Calculated properties

Task: estimate the r2SCAN result for tetragonal CuBS<sub>2</sub> (I-42d).
Answer: shear modulus 69 GPa and Young's modulus 175 GPa

Task: estimate the r2SCAN+rVV10 result for cubic La<sub>3</sub>Au<sub>3</sub>As<sub>4</sub> (I-43d).
Answer: energy of formation -1.1 eV per atom

Q: What does PBE give for hexagonal LuPdGa (P-62m)?
A: The density is 10.17 g/cm³, the energy above competing phases is 8 meV/atom, the cohesive energy is 4.36 eV/atom and the states at Fermi level is 0.73 per eV per atom.

Task: estimate the r2SCAN+rVV10 result for tetragonal Sr<sub>3</sub>SnSe<sub>4</sub> (P4/mmm).
Answer: shear modulus 29 GPa and Young's modulus 73 GPa

Task: estimate the r2SCAN result for cubic NdMgRh<sub>4</sub> (F-43m).
Answer: volume 17 Å³ per atom

Task: estimate the r2SCAN result for cubic Rb<sub>2</sub>SnH<sub>6</sub> (Fm-3m).
Answer: net moment 0.0 μB per atom

Task: estimate the r2SCAN result for LaGdCo2O6 (Pmn21).
Answer: net moment 0.7 μB per atom

Q: What does r2SCAN give for cubic Sm<sub>3</sub>Te<sub>4</sub> (I-43d) (remark: 4f moments left out)?
A: The net moment is 0.0 μB per atom.

Q: What does G0W0 from r2SCAN give for tetragonal YOCl (P4/nmm) (start: r²SCAN)?
A: The least direct gap by G0W0 from r2SCAN is 7.32 eV and the excess of the least direct gap over the band gap by G0W0 from r2SCAN is 0.03 eV.

Task: estimate the PBE result for Re2B (Pnma).
Answer: volume 12 Å³ per atom

Q: What does r2SCAN give for tetragonal RbNaO (P4/nmm)?
A: The calculated band gap is 2.9 eV.

Task: estimate the r2SCAN result for orthorhombic NiSi<sub>2</sub>P<sub>3</sub> (Imm2).
Answer: volume 17 Å³ per atom

Task: estimate the r2SCAN result for Hf2Co3BeSi4 (P-4m2).
Answer: net moment 0.0 μB per atom

Task: estimate the PBE result for cubic perovskite RbZnF3 (Pm-3m).
Answer: calculated band gap 3.7 eV

Q: What does r2SCAN+rVV10 give for RbK2Br3 (I4/m, No. 87)?
A: The net moment is 0.0 μB per atom.

Q: What does r2SCAN+rVV10 give for trigonal PbB<sub>2</sub>O<sub>3</sub>F<sub>2</sub> (P3)?
A: The bulk modulus is 80 GPa.

Task: estimate the HSE06 result for cubic FrCsTe (F-43m).
Answer: calculated least direct gap 2.87 eV

Q: What does r2SCAN+rVV10 give for half-Heusler ScNiBi?
A: The energy of formation is -0.7 eV per atom.

Q: What does r2SCAN give for CsRuO3 (Pbcm, No. 57)?
A: The energy of formation is -1.2 eV per atom.

Q: What does r2SCAN+rVV10 give for orthorhombic cesium pentazolate (Imm2) (spin polarisation off)?
A: The energy of formation is -0.1 eV per atom.

Task: estimate the r2SCAN+U+rVV10 result for rhombohedral MnMoBr<sub>6</sub> (R3).
Answer: density 4.69 g/cm³, energy above competing phases 35 meV/atom and states at Fermi level 0.76 per eV per atom

Task: estimate the r2SCAN result for RuRhGa2 (Fm-3m).
Answer: volume 13 Å³ per atom

Task: estimate the r2SCAN+rVV10 result for beta-gallium selenide.
Answer: net moment 0.0 μB per atom

Task: estimate the HSE06 result for orthorhombic BaAl<sub>2</sub>Se<sub>2</sub>S<sub>2</sub> (Cccm).
Answer: volume 28 Å³ per atom

Q: What does r2SCAN give for cubic RhPS (P2<sub>1</sub>3)?
A: The net moment is 0.0 μB per atom.

Task: estimate the r2SCAN result for orthorhombic Li<sub>2</sub>PtO<sub>2</sub> (Immm) (spin polarisation off).
Answer: density 7.66 g/cm³ and cohesive energy 4.37 eV/atom

Task: estimate the r2SCAN result for Cu2FeSnS4 (Pmn21).
Answer: spin polarisation of a current along its best direction 0.0 %, largest altermagnetic splitting 0.00 eV, mean altermagnetic splitting 0.000 eV and lead of the best altermagnetic order over the best other -5.5 meV per magnetic atom

Q: What does r2SCAN give for Cu3HgF8 (C2/m)?
A: The density is 5.95 g/cm³, the energy above competing phases is 49 meV/atom and the cohesive energy is 3.33 eV/atom.

Task: estimate the r2SCAN result for bcc niobium.
Answer: shear modulus 24 GPa and Young's modulus 69 GPa
Experiment gives it a shear modulus of 38 GPa (annealed) and a Young's modulus of 110 GPa (bcc).

Q: What does r2SCAN+rVV10 give for tetragonal Cs<sub>2</sub>GeI<sub>2</sub>Cl<sub>4</sub> (I4/mmm)?
A: The density is 4.12 g/cm³, the energy above competing phases is 29 meV/atom and the cohesive energy is 2.99 eV/atom.

Task: estimate the HSE06 result for monoclinic Cr<sub>5</sub>O<sub>6</sub>F<sub>6</sub> (C2/m).
Answer: band gap by HSE06 0.06 eV

Q: What does r2SCAN give for cubic CsTlF<sub>3</sub> (Fm-3m)?
A: The density is 5.97 g/cm³, the energy above competing phases is -2 meV/atom and the cohesive energy is 3.52 eV/atom.